Pt₂Ga₂Al (P3̄m1), same cell size and shape as Ni₂Ga₂Al / DFT-HSE06 / density of states within about 0.2 eV of the Fermi level: 0.136 states/eV per atom
Sc₂MoAl₂Ga (C2/m), +5.4% shear deformation between [010] and [100] / r²SCAN+SOC / density of states within about 0.2 eV of the Fermi level: 0.702 states/eV per atom / energy relative to the unstrained cell: 13.81 meV/atom / shear stress: 4.590 GPa
IrSn2 (Fm-3m) / MS2 / density of states within about 0.2 eV of the Fermi level: 0.406 states/eV per atom / mean Fermi velocity: 7.935 10⁵ m/s
Cu₂Ga₂Sn (P3̄m1) / DFT (LDA) / density of states within about 0.2 eV of the Fermi level: 0.335 states/eV per atom
Y₃NiCu₂Al₃ (P6̄2m) / TM / density of states within about 0.2 eV of the Fermi level: 0.784 states/eV per atom
MgAgSn (F4̄3m) / DFT-PBEsol / density of states within about 0.2 eV of the Fermi level: 0.354 states/eV per atom / mean Fermi velocity: 9.947 10⁵ m/s / shear modulus (Hill average): 24.41 GPa / Young's modulus (Hill average): 64.99 GPa / elastic constant C11: 88.73 GPa / elastic constant C12: 51.84 GPa
Ru₃Pt₂Ni (P4/mmm) / mBEEF / density of states within about 0.2 eV of the Fermi level: 1.096 states/eV per atom
SrCaCd (P4/nmm) / mBEEF / density of states within about 0.2 eV of the Fermi level: 0.961 states/eV per atom